Computed values

monoclinic InSbS4 (space group P2/m)
functional: r2SCAN
net magnetization: 0.0 μ_B/atom

Ba2AgO3 (space group Immm)
functional: r2SCAN
density ρ: 6.55 g/cc
formation energy ΔEcp relative to the most competing phases: -44 meV atom⁻¹
energy of cohesion: 4.62 eV atom⁻¹

cubic TiV2O7 (space group Pa-3)
functional: HSE06
net magnetization: 0.0 μ_B/atom

tetragonal Li2CaSiO4 (space group I-42m)
functional: HSE06
calculated electronic band gap: 7.2 eV

monoclinic Mn6N (space group C2/m)
functional: r2SCAN
ΔEf: -0.2 eV atom⁻¹

orthorhombic CaB2C6 (space group Fmm2)
functional: the Wannier-Mott model (on r2SCAN's masses and permittivity)
remark: by the Wannier-Mott model
calculated Eb of the optical-gap exciton: 0.03 eV

monoclinic Ti5VC6 (space group C2/m), (131)-oriented surface
functional: r2SCAN
surface formation energy: 1.6 J/m²

triclinic Ba3Ga4O9 (space group P-1), (001)-oriented surface
functional: r2SCAN
surface formation energy: 0.8 J/m²